According to PBEsol on HSE06 geometries, Zn-site Mg complexed with Zn-site Ag in wurtzite zinc oxide (P63mc) (charge 0, spin 1/2, about C1 symmetry, nucleus: Zn with 4 O at 1.96 to 1.99 Å, 3.06 Å from the atom with the most spin) (remark: the isotropic part lacks core polarization) has a ⁶⁷Zn Fermi contact parameter a of -4.66 MHz and an axial hyperfine parameter b(⁶⁷Zn) (where A∥ = a + 2b) of 0.96 MHz.